Computed values

* InAlP2 (P-4m2) with Ge on 12.5% of the In sites (1.4×10²¹ cm⁻³), ordered alloy, periodic array of neutral dopants, at the undoped r2SCAN lattice, no spin-orbit coupling: TASK on r²SCAN geometries (remark: not checked against measurements) calculated mean energy of the in-gap dopant band (minority spin, VBM = 0) 2.30 eV, calculated lowest energy of the in-gap impurity band in the minority-spin channel with respect to the valence band edge 1.90 eV, calculated E_top − E_VBM of the minority-spin in-gap impurity band 2.47 eV, minority-spin in-gap impurity band filling 6 %, fraction of the minority-spin in-gap impurity band localized on Ge 28 %, in-gap IB weight on the NN atoms of Ge (minority spin, ↓) 42 %
* germanium-doped AlAs (F-43m) with a dopant concentration of 6.8×10²⁰ atoms/cm³ (3.12% of the aluminum replaced), neutral dopants in a periodic supercell, undoped r2SCAN lattice parameters, without SOC: TASK on r²SCAN geometries (remark: not checked against measurements) calculated mean energy of the in-gap dopant band (minority spin, VBM = 0) 2.40 eV, calculated lowest energy of the in-gap impurity band in the minority-spin channel with respect to the valence band edge 2.12 eV, calculated E_top − E_VBM of the minority-spin in-gap impurity band 2.47 eV, minority-spin in-gap impurity band filling 2 %, fraction of the minority-spin in-gap impurity band localized on Ge 32 %, in-gap IB weight on the NN atoms of Ge (minority spin, ↓) 44 %
* InAlP2 (P-4m2) with Si on 1.56% of the P sites (3.4×10²⁰ cm⁻³), ordered alloy, periodic array of neutral dopants, at the undoped r2SCAN lattice, no spin-orbit coupling: TASK on r²SCAN geometries (remark: not checked against measurements) calculated mean energy of the in-gap dopant band (minority spin, VBM = 0) 0.32 eV, calculated lowest energy of the in-gap impurity band in the minority-spin channel with respect to the valence band edge 0.21 eV, calculated E_top − E_VBM of the minority-spin in-gap impurity band 0.47 eV, minority-spin in-gap impurity band filling 1 %, fraction of the minority-spin in-gap impurity band localized on Si 19 %, in-gap IB weight on the NN atoms of Si (minority spin, ↓) 26 %
* 2H-MoTe2 (P63/mmc) with N on 2.08% of the Te sites (5.4×10²⁰ cm⁻³), bulk layered crystal, periodic array of neutral dopants, at the undoped r2SCAN+rVV10 lattice, no spin-orbit coupling: TASK on r²SCAN+rVV10 geometries (remark: not checked against measurements; its carriers are neither clearly free nor bound; the valence band edge is ill-defined) calculated mean energy of the in-gap dopant band (minority spin, VBM = 0) 0.30 eV, calculated lowest energy of the in-gap impurity band in the minority-spin channel with respect to the valence band edge 0.24 eV, calculated E_top − E_VBM of the minority-spin in-gap impurity band 0.38 eV, minority-spin in-gap impurity band filling 11 %, fraction of the minority-spin in-gap impurity band localized on N 8 %, in-gap IB weight on the NN atoms of N (minority spin, ↓) 14 %
* Zn-doped 3C-SiC (F-43m) with 3.12% of the C sites substituted (1.5×10²¹ cm⁻³), neutral dopants in a periodic supercell, undoped r2SCAN lattice parameters, without SOC: HSE06 on r²SCAN geometries (remark: not checked against measurements; the valence band edge is ill-defined) calculated mean energy of the in-gap dopant band (minority spin, VBM = 0) 1.86 eV, calculated lowest energy of the in-gap impurity band in the minority-spin channel with respect to the valence band edge 1.86 eV, calculated E_top − E_VBM of the minority-spin in-gap impurity band 2.18 eV, minority-spin in-gap impurity band filling 100 %, fraction of the minority-spin in-gap impurity band localized on Zn 27 %, in-gap IB weight on the NN atoms of Zn (minority spin, ↓) 32 %